With r²SCAN+rVV10, we obtain for the reaction O-[C4H12NSi]* + Mo(NMe2)4 → O-Mo(NMe2)3* + [C4H12NSi]NMe2 (Mo(NMe2)4 = tetrakis(dimethylamido)molybdenum) at a full inhibitor layer of bis(dimethylamino)dimethylsilane (bound by SiMe2(NMe2)2 + H* → SiC4H12N* + C2H7N; 2.1 per nm²), less one molecule per cell, on a-SiO$_{2}$ slab with 4.1 surface OH per nm² (slab cell with a surface area of 1.45 nm²) (remark: an unconfirmed saddle; one patch of a glass that a learned potential made; the reference layer relaxed to a lower form; the slab has a lower form) a Bader charge of the reacting O atom at the transition state of -1.69 e, a Bader charge of the reacting Si atom at the transition state of 3.03 e, a Bader charge of the reacting Mo atom at the transition state of 1.84 e and a Bader charge of the reacting N atom at the transition state of -1.16 e.